Calculated properties

SrMg2Si2 in I4/mmm, elements: Mg and Sr; r2SCAN; ΔE for the lowest-energy Mg↔Sr site swap 3.36 eV
hexagonal Tb2Co7B3 in P6/mmm; r2SCAN; volume per atom 11.5 Å³ per atom
orthorhombic Ce2Ta2C3 in Cmmm; r2SCAN; volume per atom 14.7 Å³ per atom
triclinic LiBa24Sb6I29 in P1; HSEsol; volume per atom 49.3 Å³ per atom
BaPt2Zn2 in I4/mmm; r2SCAN; mass per unit volume 10.46 g/cc; E_coh 3.97 eV per atom; Fermi-level density of states 0.339 per eV per atom
HfPd2 in I4/mmm, neutral Pd vacancy; r2SCAN with the RPA's correction; RPA-corrected E_f(V_Pd) 2.27 eV
CaCu16Be7Ge8Te32 in P-4; HSEsol; heat of formation -0.28 eV per atom
orthorhombic Y2RhCuAs2 in Pmmn; r2SCAN; heat of formation -1.14 eV per atom
monoclinic MnIn2Ga8HfF36 in C2; r2SCAN (remark: the magnetic order is undecided); maximum local moment m_max 4.24 Bohr magnetons; μ0M 0.10 T; magnetic energy difference ΔE = E_other − EFM (lowest-energy other order) 0.0 meV per magnetic atom
trigonal Th2HfSe6 in P-31m; r2SCAN+rVV10; mass per unit volume 6.74 g/cc; energy relative to the most stable decomposition products 128 meV/atom; E_coh 5.70 eV per atom
orthorhombic BiTaSeS2 in Pma2; r2SCAN+D4; volume per atom 22.1 Å³ per atom
monoclinic RhSnCl5 in P21, In on the Sn site; the study of a defect (r2SCAN+rVV10, along one configuration coordinate) (remark: relaxed again to a volume 9% smaller than its try's); width of the acceptor-related luminescence band at room temperature 0.25 eV; Huang-Rhys factor of the defect 6.7